Calculated properties

Q: What does RPBE give for diffusion of the pair of substitutional Mn and a vacancy on Ni sites along the Σ5 (310)[001] symmetric tilt grain boundary in CsCl-type NiAl (remark: not checked against measurements)?
A: The ΔE_seg (reference: same defect in bulk NiAl, negative = segregation favored) is -0.76 eV.

Q: What does HISS give for interstitial H near the interface of amorphous Al2O3 on SnO(001) (0.0 Å into the SnO from interface 1, bonded to 1 O at charge +1, bonded to 1 Sn at charge -1, Fermi level at the VBM of SnO, against H2 molecules) (remark: one site in one model; not checked against measurements)?
A: The E_form(q = -1) is 1.18 eV.

Q: What does RPBE//r2SCAN+rVV10 give for the etch step (*C)3CH + I(g) → (*C)3C• + HI(g) (I• taking H) on diamond(111):H, one H on each outermost C (0.88 nm² cell) (remark: not checked against measurements; the gas has taken charge in one state, which semilocal DFT tends to put too low; without the halogen atom's spin-orbit coupling)?
A: The initial-state adsorption energy E_ads (negative values indicate binding) is -0.52 eV.

Task: estimate the PBEsol ΔSCF on r2SCAN+rVV10 geometries result for a Cl atom (bonded to Ta; Cl-Ta 2.26 Å) of intact adsorbed TaCl5 on pristine p(2×2)-reconstructed Ge(100) with buckled dimers (coverage 0.78 per nm²) (remark: its lab check passed, but had no case like this; less sure, as electrons probably drifted into a level that the hole pulls down).
Answer: Cl 2p3/2 core ionization energy (relative to the vacuum level of the surface with no adsorbate, calibrated using one experimental peak) 204.24 eV

Q: What does HSE06-D3(BJ) give for the band of the O-H stretch of weakly hydrogen-bonded OH bonded to Si (the higher in wavenumber of 2 such; 2 modes per cell) at the reacting site before the step O-H* + SiMe3(NMe2) → O-SiMe3* + HNMe2 on (101)-oriented alpha-cristobalite SiO2 with 4.9 Q3 Si-OH surface sites per nm² (1.6 nm² cell)?
A: The avg. bond length (stretching bonds) is 0.960 Å.

Task: estimate the r2SCAN+rVV10 result for a T-phase (P4mm) BaTiO3 (001) layer between two grounded Pt (001) contacts (17 cation planes thick, ending in TiO2, fcc Pt strained to fit the film, abrupt single-domain model, with Hf in place of all the outermost cations at its top interface, polarized toward the top interface, reached by spontaneous reversal from the opposite polarity, planes counted from the interface that the polarization points away from) (remark: not checked against measurements).
Answer: average atoms-in-molecules (AIM) charge per cation in cation layer 1 2.19 e, average atoms-in-molecules (AIM) charge per cation in cation layer 2 1.57 e, average atoms-in-molecules (AIM) charge per cation in cation layer 3 2.28 e, average atoms-in-molecules (AIM) charge per cation in cation layer 4 1.56 e, average atoms-in-molecules (AIM) charge per cation in cation layer 5 2.29 e and average atoms-in-molecules (AIM) charge per cation in cation layer 6 1.56 e

Q: What does r2SCAN give for an O atom (bonded to 2 In and 2 Ga; 3.07 Å from the defect) at interstitial H (charge +1; as a hydroxyl; nearest metals Ga at 2.5 Å, In at 2.6 Å, Ga at 2.7 Å, In at 2.9 Å and Ga at 2.9 Å) in amorphous phase of In-Ga-Zn-O with 2:3:1 cation stoichiometry (remark: such values missed their lab check; a learned potential made the glass)?
A: The ¹⁷O quadrupolar coupling constant C_Q is 3.68 MHz and the asymmetry parameter η of the electric field gradient tensor is 0.87.

Q: What does HISS give for the N_O defect near the Al2O3-on-Al0.25Ga0.75N(0001) interface (2.9 Å into the amorphous Al2O3 from interface 2, the N face, (000-1), of Al0.25Ga0.75N against Al2O3, at a site bonded to 3 Al) (remark: one site in one model; not converged with the cell's size; its depth differs with its charge; the same calculation in HSE06 missed its lab check)?
A: The U_eff (q = +1) is -1.89 eV.

Task: estimate the r2SCAN+rVV10 result for AlEt3 adsorbed on fluorinated β-Ga2O3(010), with 2.9 terminal F and 8.7 bridging F per nm² (coverage 0.73 per nm², reacted: split into AlC2H5 (on F) and 2 × C2H5 (on Ga), 2 Al-C bonds opened) (remark: not checked against measurements; counts from the monomer, though the vapour can be largely dimers; the surface is metastable, as it has a lower form; other products may be lower).
Answer: reactive chemisorption energy, gas-phase reference (negative = exothermic) -4.28 eV

Q: What does r2SCAN on HSE06 geometries give for Sn_Ga-O_As in cubic gallium arsenide (charge +1, spin 1/2, about C3v symmetry, nucleus: O with 3 Ga at 2.02 to 2.03 Å, part of the defect, 2.97 Å from the atom with the most spin) (remark: this charge is never the stable one; in a test radical the isotropic part was over 25% off the all-electron value)?
A: The ¹⁷O A_iso is -83.3 MHz and the uniaxial hyperfine constant b of the oxygen-17 nucleus (A∥ = a + 2b) is -11.2 MHz.

Task: estimate the r2SCAN with half a core hole result for the mean spectrum of 8 random O atoms in amorphous phase of In-Ga-Zn-O with 1:4:1 cation stoichiometry (defect-free, quenched sample 1, 1 eV broadening, energy scale calibrated to ZnO's measured peak) (remark: not checked against measurements; a learned potential made the glass).
Answer: O K-edge absorption cross section at the 1st of 2 peaks 1.11 Mb and peak absorption cross section at the oxygen K edge (2nd peak out of 2) 1.09 Mb

Q: What does DD-PBE0 on HSE06 geometries give for V_Ga-Te_P in zinc-blende gallium phosphide in F-43m (charge +1, spin 3/2, about C3v symmetry, nucleus: P with 3 Ga at 2.35 to 2.37 Å, with the most spin, mean of 3 alike) (remark: the ground state is unsure)?
A: The N↑ − N↓ in the atom's Voronoi cell is 0.594 electrons.

Task: estimate the r2SCAN on HSE06 geometries result for Co_Ti in tetragonal strontium titanate in I4/mcm (charge 0, spin 1/2, about C1 symmetry, nucleus: O with 1 Ti at 1.93 Å, 1 Co at 1.94 Å and 4 Sr at 2.66 to 2.78 Å, 1.94 Å from the atom with the most spin) (remark: some of the distortion may be the host's own).
Answer: oxygen-17 quadrupole coupling constant (QCC) -4.86 MHz and N↑ − N↓ in the atom's Voronoi cell 0.021 electrons

Q: What does TASK give for a Ge vacancy near the HfO2/Ge(001) interface (4.7 Å into the Ge from interface 1, the upper (001) face of Ge against HfO2, at a site bonded to 4 Ge) (remark: one site in one model; one charge is only metastable; not converged with the cell's size; the same calculation in HSE06 missed its lab check)?
A: The ε(-2/-3) − E_VBM, Ge is 0.75 eV and the ε(-3/-4) − E_VBM, Ge is 1.07 eV.

Task: estimate the ωB97M-V/SMD//B3LYP-D4 with 12 explicit outer waters and a learned potential's vibrations result for the aqueous conversion of [Zr(C2H5O2)(OH)(H2O)5]²⁺ (capped octahedral, singlet, ligand bound by 1 alcohol O, protonated at alcohol O) to [Zr(C2H5O2)(OH)(H2O)6]²⁺ (square antiprismatic, singlet, ligand bound by 1 alcohol O, protonated at alcohol O) (balanced by liquid water; ligand, in any protonation state: ethylene glycol) (remark: not checked against measurements; unsure by about 10 kJ/mol).
Answer: ΔG°(25 °C) 30.0 kJ/mol

Q: What does r2SCAN give for a Ga atom (bonded to 5 O; 3.89 Å from the defect) at an O vacancy holding two H (charge 0; as two H on metals; the missing O was bonded to 2 Ga and 1 Zn; nearest metals Ga at 1.8 Å, Ga at 1.9 Å, Zn at 2.4 Å, Zn at 2.6 Å and Ga at 3.4 Å) in non-crystalline Ga-Zn oxide of metal composition Ga:Zn = 1:1 (remark: not checked against measurements; a learned potential made the glass; includes a lasting rearrangement of the glass; with the core hole its sign may differ)?
A: The initial-state Ga 1s core-level binding energy shift relative to the Ga average in the defect-free film is -0.08 eV and the initial-state Ga 1s core-level shift (CLS) from the same atom's binding energy in the pristine structure is 0.01 eV.